{"formula": "Zr-Pd-Cu compound Zr₂Pd₃Cu₂", "sg": "C2/m, monoclinic", "xc": "r2SCAN", "Cu NQCC (absolute value) [MHz]": 7.68, "maximum copper nuclear quadrupole resonance (NQR) frequency [MHz]": 4.41}
{"formula": "Ca-Pt-Bi compound Ca₂Pt₂Bi", "sg": "C2/c, monoclinic", "xc": "r2SCAN", "single-crystal elastic constant C46 [GPa]": 1.0}